{"formula": "baddeleyite-type hafnia", "case": "Sr_Hf-v_O pair, charge -1, spin 1/2, on the O site with 3 Hf at a mean 2.08 Å, about C1 symmetry, nucleus: O with 3 Hf at 2.06 to 2.13 Å, 2.13 Å from the atom with the most spin", "xc": "r2SCAN on HSE06 geometries", "¹⁷O nuclear quadrupole coupling e²Qq/h [MHz]": 0.85, "atomic spin population (Voronoi partitioning) [electrons]": 0.037}